DFT results

1. amorphous multicomponent oxide with In, Ga and Zn cations in a mole ratio of 5:1:6, O atom (bonded to 1 In and 3 Zn; 2.97 Å from the defect) at an O vacancy with one H 2.6 Å away (charge -1; as H on metal; the missing O was bonded to 2 In and 2 Zn; the metals nearest to the vacant site are In at 1.6 Å, In at 1.9 Å, Zn at 2.6 Å, Zn at 2.7 Å and Zn at 2.9 Å): r²SCAN (remark: such values missed their lab check; a learned potential made the glass; it may ionize in a larger cell; metals trap two of the electrons, and in HSE06 such forms are almost never as stable as charge +1) quadrupole coupling C_Q of ¹⁷O -1.59 MHz, field-gradient asymmetry η 0.71